According to r2SCAN meta-GGA, tetragonal Cu2Ge [#139] has a ρ × λ (worst axis) of 10.8 ×10⁻¹⁶ Ω m².

According to r2SCAN meta-GGA, orthorhombic Rh3ZrSc2Ge3 [#38] has a ρ × λ (worst axis) of 53.2 ×10⁻¹⁶ Ω m².

According to r2SCAN meta-GGA, orthorhombic In11Pt6La5 [#65] has a ρ × λ (worst axis) of 91.4 ×10⁻¹⁶ Ω m².

According to r2SCAN meta-GGA, orthorhombic Ga5Rh [#63] has a ρ × λ (worst axis) of 22.8 ×10⁻¹⁶ Ω m².

According to r2SCAN meta-GGA, La3Ni6Sb5 [Pmmn] has a ρ × λ (worst axis) of 40.1 ×10⁻¹⁶ Ω m².

According to r2SCAN meta-GGA, monoclinic UCo2Ag2S6 [#12] has a ρ × λ (worst axis) of 199 ×10⁻¹⁶ Ω m² and a current spin polarisation P of 100 %.

At the r2SCAN meta-GGA level, tetragonal Zn3AgPt2 [#123] shows a ρ × λ (worst axis) of 13.7 ×10⁻¹⁶ Ω m².

At the r2SCAN meta-GGA level, orthorhombic ZnAuCaSr [#38] shows a ρ × λ (worst axis) of 29.7 ×10⁻¹⁶ Ω m².

According to r2SCAN meta-GGA, orthorhombic IrRhNiV [#47] has a ρ × λ (worst axis) of 12.9 ×10⁻¹⁶ Ω m² and a current spin polarisation P of -37 %.

According to r2SCAN meta-GGA, triclinic Zr5CuS10 [#1] has a ρ × λ (worst axis) of 142 ×10⁻¹⁶ Ω m².

According to r2SCAN meta-GGA, tetragonal Au3AgBa2As4 [#115] has a ρ × λ (worst axis) of 56.4 ×10⁻¹⁶ Ω m².

At the r2SCAN meta-GGA level, Ba2RhPd3In4 [P-4m2] shows a ρ × λ (worst axis) of 41.0 ×10⁻¹⁶ Ω m².